Computed values

Q: What does r2SCAN+U give for Bi2V3(PO4)6 [P1]?
A: The magnetization M is 0.1 Bohr magnetons per atom.

Task: estimate the r2SCAN+rVV10 result for KSbPo2 [C2/c].
Answer: unsigned quadrupole coupling constant (QCC) of Sb 163 MHz, highest zero-field quadrupole resonance frequency of the Sb nuclei 43.5 MHz, EFG Vzz (Po) 107 ×10²¹ V/m² and EFG asymmetry (Po) 0.90